{"compound": "monoclinic Tl3PrSm2Se6 (thallium praseodymium samarium selenide)", "space_group": "C2/m, #12", "method": "r2SCAN+rVV10 shifted to the HSE06 gap", "refractive index extrapolated to infinite wavelength": 2.74, "ion-clamped dielectric constant": 7.52, "refractive index at 589 nm": 3.02, "long-wavelength Δn": 0.047, "birefringence value (Δn) at λ = 589 nm": 0.062, "lowest photon energy with direct absorption coefficient α_dir ≥ 1 μm⁻¹ [eV]": 2.63}
{"compound": "rhombohedral intermetallic SrCa2Zn2Ga2", "space_group": "R-3m, #166", "method": "r²SCAN", "N_4d(EF) of Sr in states/(eV·Sr atom)": 0.38, "N_3d(EF) of Ca in states/(eV·Ca atom)": 0.47, "N_3d(EF) of Zn in states/(eV·Zn atom)": 0.010, "N_4s(EF) of Ga in states/(eV·Ga atom)": 0.008, "N_4p(EF) of Ga in states/(eV·Ga atom)": 0.43}
{"compound": "orthorhombic intermetallic Hf2Rh2Al", "space_group": "Immm, #71", "method": "r²SCAN", "volume [Å3/atom]": 17.4}
{"compound": "orthorhombic SrAu3Sb (strontium gold antimonide)", "space_group": "Cmcm, #63", "method": "r2SCAN+rVV10", "ε″ (interband, 3 eV)": 8.3, "ε″ (interband, 5 eV)": 5.7}
{"compound": "monoclinic Rb2BaPaS4 (rubidium barium protactinium sulfide)", "space_group": "P2/m, #10", "method": "HSE", "calculated smallest direct gap [eV]": 2.11}
{"compound": "trigonal KPuF6 (potassium plutonium fluoride)", "space_group": "P-31c, #163", "method": "r2SCAN+U", "Pu–F nearest-neighbor distance [angstrom]": 2.06, "K–F nearest-neighbor distance [angstrom]": 2.64}
{"compound": "monoclinic Ca6AlCr3Si6O24", "space_group": "C2/c, #15", "method": "r2SCAN+U shifted to the HSE06 gap", "lowest photon energy with direct absorption coefficient α_dir ≥ 1 μm⁻¹ [eV]": 5.45, "calculated energy difference ΔE (absorption onset minus band gap) [eV]": 0.11, "lowest photon energy with direct absorption coefficient α_dir ≥ 10 μm⁻¹ [eV]": 6.52, "linear absorption coefficient (direct transitions, 589 nm) [per μm]": 0.00, "limiting efficiency of a 0.5-micrometre-thick solar cell based on the direct absorption spectrum [%]": 0.0}
{"compound": "trigonal PbFeIO6", "space_group": "P312, #149", "method": "r2SCAN shifted to the HSE06 gap", "lowest photon energy with direct absorption coefficient α_dir ≥ 1 μm⁻¹ [eV]": 3.00, "calculated energy difference ΔE (absorption onset minus band gap) [eV]": 0.31, "lowest photon energy with direct absorption coefficient α_dir ≥ 10 μm⁻¹ [eV]": 4.23, "linear absorption coefficient (direct transitions, 589 nm) [per μm]": 0.00, "limiting efficiency of a 0.5-micrometre-thick solar cell based on the direct absorption spectrum [%]": 4.2}
{"compound": "orthorhombic NiCu5Ge2 (nickel copper germanide)", "space_group": "Pbam, #55", "method": "r²SCAN", "Ni–Ge nearest-neighbor distance [angstrom]": 2.49, "first-neighbor distance r(Cu–Cu) [angstrom]": 2.54}
{"compound": "orthorhombic Ni6ZnP3 (nickel zinc phosphide)", "space_group": "Cmc21, #36", "method": "r²SCAN", "mean Bader effective charge QB of Ni [e]": 0.12, "mean Bader effective charge QB of Zn [e]": 0.42, "mean Bader effective charge QB of P [e]": -0.38}
{"compound": "triclinic LaFeGe2 (lanthanum iron germanide)", "space_group": "P-1, #2", "method": "r²SCAN", "density of states at the Fermi energy [per eV per atom]": 0.41}
{"compound": "rhombohedral Bi6AsO12", "space_group": "R-3, #148", "method": "r²SCAN", "electron occupation of the 4p subshell per arsenic atom": 1.2, "centre of gravity of the occupied As 4p states with respect to the Fermi energy [eV]": -5.30, "electron occupation of the 2p subshell per oxygen atom": 5.0, "centre of gravity of the occupied O 2p states with respect to the Fermi energy [eV]": -2.59}
{"compound": "tetragonal intermetallic Y4NiAg3", "space_group": "P4/mmm, #123", "method": "r²SCAN", "Y–Ni nearest-neighbor distance [angstrom]": 2.98, "Y–Ag nearest-neighbor distance [angstrom]": 3.11}
{"compound": "BaAg2Ta2O7", "space_group": "I4/mmm", "method": "r²SCAN", "Vzz(Ta) [×10²¹ V/m²]": -3.11, "η of the EFG at Ta": 0.00, "magnitude of e²qQ/h at the Ta site [MHz]": 239, "highest NQR transition frequency for Ta [MHz]": 51.1}
{"compound": "orthorhombic BiSn2Te3 (bismuth tin telluride)", "space_group": "Immm, #71", "method": "r2SCAN+rVV10", "reflectance at 450 nm [%]": 76, "reflectance at 550 nm [%]": 74, "reflectance at 633 nm [%]": 76, "reflectance at 650 nm [%]": 76}
{"compound": "rhombohedral RbK2Cu3P2 (rubidium potassium copper phosphide)", "space_group": "R-3m, #166", "method": "r²SCAN", "effective mass of electrons [m0]": 0.44}